DFT results

| crystal | case | theory | ²⁷Al CQ [MHz] | spin density integrated over the atom's Voronoi cell [electrons] |
|---|---|---|---|---|
| alpha-aluminum(III) oxide | Zn-Zr pair (Zn(Al)–Zr(Al)), charge +1, spin 1/2, about C1 symmetry, nucleus: Al with 6 O at 1.82 to 2.00 Å, 1.86 Å from the atom with the most spin | DD-PBE0 on HSE06 geometries | -2.85 | -0.009 |
| AlN (aluminium nitride) | Y-vacancy pair (Y(Al)–V(N)), charge +2, spin 1/2, about Cs symmetry, nucleus: Al with 4 N at 1.88 to 1.94 Å, 2.95 Å from the atom with the most spin, mean of 2 alike | PBEsol on HSE06 geometries | 3.82 | 0.004 |